Formula  Symmetry  Case  Method  Remark  Result
w-AlN  -  vacancy-Mg pair (V_Al–Mg_Al), charge -1, spin 3/2, about Cs symmetry, nucleus: N with 2 Al at 1.83 Å and 1 Mg at 2.02 Å, with the most spin  DD-PBE0 on HSE06 geometries  -  isotropic hyperfine parameter A_iso of ¹⁴N 9.90 MHz; nitrogen-14 anisotropic hyperfine parameter (A∥ − a)/2 11.8 MHz; ¹⁴N nuclear quadrupole coupling constant 5.66 MHz; site spin magnetisation (Voronoi-cell integration) 0.804 electrons
h-BN  P63/mmc  N on B's site next to a vacancy of B, at the measured lattice, charge -2, spin 1/2, about C1 symmetry, nucleus: N with 1 N at 1.42 Å and 2 B at 1.46 to 1.52 Å, 1.42 Å from the atom with the most spin  PBEsol on HSE06 geometries  -  isotropic hyperfine parameter A_iso of ¹⁴N -3.26 MHz; nitrogen-14 anisotropic hyperfine parameter (A∥ − a)/2 1.73 MHz; ¹⁴N nuclear quadrupole coupling constant 4.95 MHz; site spin magnetisation (Voronoi-cell integration) 0.032 electrons
wurtzite GaN  P63mc  As on N's site next to interstitial H, charge 0, spin 1/2, about Cs symmetry, nucleus: N with 4 Ga at 1.93 to 1.97 Å, 1.97 Å from the atom with the most spin  r²SCAN on HSE06 geometries  this charge is never the stable one; in a test radical the isotropic part was over 25% off the all-electron value  isotropic hyperfine parameter A_iso of ¹⁴N 34.7 MHz; nitrogen-14 anisotropic hyperfine parameter (A∥ − a)/2 2.89 MHz